Simulation summary

LiPtAl2 (Fm-3m) / PBEsol + Boltzmann transport with electron-phonon scattering (remark: the same calculation in r2SCAN missed its lab check on Hall coefficients for a constant mean free path) / normal Hall coefficient at 295 K (low field, negative for n-type conduction): 1.82 ×10⁻¹⁰ m³/C / μ_Hall (T = 295 K, e-ph scattering only): 29 cm²/Vs
trigonal Ga₂SrH₂ (P3̄m1, #164), r2SCAN structure / r2SCAN with spin–orbit coupling + Boltzmann transport with a constant mean free path (remark: the same calculation in r2SCAN missed its lab check; its Fermi surface is small, so slight doping could change this greatly; the mean Hall coefficient's sign depends on the scattering that is assumed) / normal Hall coefficient at 295 K (low field along a, negative for n-type conduction): -139 ×10⁻¹⁰ m³/C / low-field ordinary Hall coefficient RH at 295 K for B ∥ c: 76.2 ×10⁻¹⁰ m³/C / orientation-averaged normal Hall coefficient at 295 K (low field, negative for n-type conduction): -67.3 ×10⁻¹⁰ m³/C